Simulation summary

yttrium silver aluminum germanide YAgAl4Ge2 (#166) | r²SCAN | unscreened Drude ħω_p: 3.98 eV | unscreened plasma energy (minimum over polarisation directions): 2.01 eV | lowest volume plasmon energy E_p: 15.07 eV | solar absorptance at zero transmittance: 49 % | visible light transmittance of a 10 nm film: 17 % | spectral width of the hyperbolic regime: 0.23 eV
lanthanum manganese phosphide LaMn2P2 (#139) | r²SCAN | unscreened Drude ħω_p: 2.11 eV | unscreened plasma energy (minimum over polarisation directions): 1.45 eV | lowest volume plasmon energy E_p: 16.08 eV | solar absorptance at zero transmittance: 57 % | visible light transmittance of a 10 nm film: 30 % | spectral width of the hyperbolic regime: 0.02 eV
intermetallic Pd4Pt4Cu (#139) | r²SCAN | unscreened Drude ħω_p: 5.56 eV | unscreened plasma energy (minimum over polarisation directions): 5.50 eV | negative of the ratio of the real to the imaginary part of the permittivity at 633 nm: 0.86 | solar absorptance at zero transmittance: 24 % | visible light transmittance of a 10 nm film: 20 % | spectral width of the hyperbolic regime: 0.00 eV
TbB6 (Pm-3m) | r²SCAN | unscreened Drude ħω_p: 5.97 eV | lowest volume plasmon energy E_p: 1.96 eV | optical transparency window width ΔE above the plasmon: 0.27 eV | solar absorptance at zero transmittance: 40 % | visible light transmittance of a 10 nm film: 83 % | mean imaginary part of the interband dielectric function from 800 to 2500 nm: 1.5
iridium zinc silicide Ir2ZnSi (#123) | r²SCAN | unscreened Drude ħω_p: 6.12 eV | unscreened plasma energy (minimum over polarisation directions): 5.87 eV | lowest volume plasmon energy E_p: 20.88 eV | solar absorptance at zero transmittance: 43 % | visible light transmittance of a 10 nm film: 33 % | spectral width of the hyperbolic regime: 0.00 eV
intermetallic VNi2Cu (#123) | r²SCAN | unscreened Drude ħω_p: 5.29 eV | unscreened plasma energy (minimum over polarisation directions): 4.96 eV | lowest volume plasmon energy E_p: 12.13 eV | negative of the ratio of the real to the imaginary part of the permittivity at 633 nm: 0.21 | solar absorptance at zero transmittance: 33 % | visible light transmittance of a 10 nm film: 17 %
intermetallic Fe5Al4 (#139) | r²SCAN | unscreened Drude ħω_p: 5.02 eV | unscreened plasma energy (minimum over polarisation directions): 4.76 eV | lowest volume plasmon energy E_p: 18.78 eV | negative of the ratio of the real to the imaginary part of the permittivity at 633 nm: 0.13 | solar absorptance at zero transmittance: 39 % | visible light transmittance of a 10 nm film: 26 %
intermetallic Mo2Pd5Pt5 (#12) | r²SCAN | unscreened Drude ħω_p: 2.74 eV | unscreened plasma energy (minimum over polarisation directions): 2.47 eV | negative of the ratio of the real to the imaginary part of the permittivity at 633 nm: 0.30 | solar absorptance at zero transmittance: 29 % | visible light transmittance of a 10 nm film: 9 % | spectral width of the hyperbolic regime: 0.00 eV
Cu3GeSe2S2 (#5) | r²SCAN | unscreened Drude ħω_p: 2.92 eV | lowest volume plasmon energy E_p: 1.26 eV | optical transparency window width ΔE above the plasmon: 0.00 eV | solar absorptance at zero transmittance: 69 % | visible light transmittance of a 10 nm film: 62 % | spectral width of the hyperbolic regime: 0.00 eV
Ba3Ag2Sn9 (Immm) | r²SCAN | unscreened Drude ħω_p: 3.46 eV | unscreened plasma energy (minimum over polarisation directions): 2.59 eV | lowest volume plasmon energy E_p: 11.18 eV | negative of the ratio of the real to the imaginary part of the permittivity at 633 nm: 0.04 | solar absorptance at zero transmittance: 39 % | visible light transmittance of a 10 nm film: 20 %
Ag2SnAsS4 (#1) | r²SCAN | unscreened Drude ħω_p: 2.13 eV | unscreened plasma energy (minimum over polarisation directions): 1.55 eV | lowest volume plasmon energy E_p: 17.20 eV | solar absorptance at zero transmittance: 66 % | visible light transmittance of a 10 nm film: 41 % | spectral width of the hyperbolic regime: 0.00 eV
CrNi5 (P-62m) | r²SCAN | unscreened Drude ħω_p: 3.18 eV | unscreened plasma energy (minimum over polarisation directions): 2.84 eV | negative of the ratio of the real to the imaginary part of the permittivity at 633 nm: 0.49 | solar absorptance at zero transmittance: 32 % | visible light transmittance of a 10 nm film: 20 % | spectral width of the hyperbolic regime: 0.00 eV
strontium nickel copper phosphide Sr3Ni2Cu4P6 (#71) | r²SCAN | unscreened Drude ħω_p: 3.70 eV | unscreened plasma energy (minimum over polarisation directions): 3.17 eV | lowest volume plasmon energy E_p: 16.02 eV | negative of the ratio of the real to the imaginary part of the permittivity at 633 nm: 0.27 | solar absorptance at zero transmittance: 48 % | visible light transmittance of a 10 nm film: 56 %
BaScMgPt2 (I-4m2) | r²SCAN | unscreened Drude ħω_p: 3.35 eV | unscreened plasma energy (minimum over polarisation directions): 3.04 eV | lowest volume plasmon energy E_p: 7.73 eV | negative of the ratio of the real to the imaginary part of the permittivity at 633 nm: 0.28 | solar absorptance at zero transmittance: 46 % | visible light transmittance of a 10 nm film: 42 %
U2CoC2H (#71) | r²SCAN | unscreened Drude ħω_p: 2.86 eV | unscreened plasma energy (minimum over polarisation directions): 1.47 eV | lowest volume plasmon energy E_p: 17.02 eV | solar absorptance at zero transmittance: 50 % | visible light transmittance of a 10 nm film: 30 % | spectral width of the hyperbolic regime: 0.00 eV
ErFe4B (P6/mmm) | r²SCAN | unscreened Drude ħω_p: 3.40 eV | unscreened plasma energy (minimum over polarisation directions): 2.73 eV | lowest volume plasmon energy E_p: 9.27 eV | negative of the ratio of the real to the imaginary part of the permittivity at 633 nm: 0.14 | solar absorptance at zero transmittance: 40 % | visible light transmittance of a 10 nm film: 22 %
intermetallic CaNiPdGa2 (#119) | r²SCAN | unscreened Drude ħω_p: 4.75 eV | unscreened plasma energy (minimum over polarisation directions): 4.51 eV | lowest volume plasmon energy E_p: 13.29 eV | negative of the ratio of the real to the imaginary part of the permittivity at 633 nm: 0.61 | solar absorptance at zero transmittance: 33 % | visible light transmittance of a 10 nm film: 32 %
Y3CoGa5 (P-62m) | r²SCAN | unscreened Drude ħω_p: 2.98 eV | unscreened plasma energy (minimum over polarisation directions): 2.80 eV | lowest volume plasmon energy E_p: 14.32 eV | solar absorptance at zero transmittance: 46 % | visible light transmittance of a 10 nm film: 21 % | spectral width of the hyperbolic regime: 0.00 eV
Zr2Cu (C2/m) | r²SCAN | unscreened Drude ħω_p: 3.01 eV | unscreened plasma energy (minimum over polarisation directions): 2.36 eV | lowest volume plasmon energy E_p: 15.87 eV | negative of the ratio of the real to the imaginary part of the permittivity at 633 nm: 0.29 | solar absorptance at zero transmittance: 38 % | visible light transmittance of a 10 nm film: 22 %
Ta3Nb2In (C2/m) | r²SCAN | unscreened Drude ħω_p: 2.49 eV | unscreened plasma energy (minimum over polarisation directions): 2.43 eV | lowest volume plasmon energy E_p: 19.93 eV | negative of the ratio of the real to the imaginary part of the permittivity at 633 nm: 0.13 | solar absorptance at zero transmittance: 39 % | visible light transmittance of a 10 nm film: 22 %
intermetallic SrAgSn (#62) | r²SCAN | unscreened Drude ħω_p: 3.31 eV | unscreened plasma energy (minimum over polarisation directions): 2.53 eV | lowest volume plasmon energy E_p: 11.38 eV | solar absorptance at zero transmittance: 51 % | visible light transmittance of a 10 nm film: 24 % | spectral width of the hyperbolic regime: 0.00 eV
intermetallic Ca4Ag2Ga (#166) | r²SCAN | unscreened Drude ħω_p: 2.91 eV | unscreened plasma energy (minimum over polarisation directions): 2.82 eV | lowest volume plasmon energy E_p: 10.40 eV | negative of the ratio of the real to the imaginary part of the permittivity at 633 nm: 1.6 | solar absorptance at zero transmittance: 33 % | visible light transmittance of a 10 nm film: 53 %
intermetallic TiTaW2 (#216) | r²SCAN | unscreened Drude ħω_p: 7.59 eV | lowest volume plasmon energy E_p: 15.04 eV | solar absorptance at zero transmittance: 36 % | visible light transmittance of a 10 nm film: 22 % | mean imaginary part of the interband dielectric function from 800 to 2500 nm: 17
scandium germanide ScGe (#71) | r²SCAN | unscreened Drude ħω_p: 3.10 eV | unscreened plasma energy (minimum over polarisation directions): 2.18 eV | lowest volume plasmon energy E_p: 16.05 eV | solar absorptance at zero transmittance: 47 % | visible light transmittance of a 10 nm film: 26 % | spectral width of the hyperbolic regime: 0.00 eV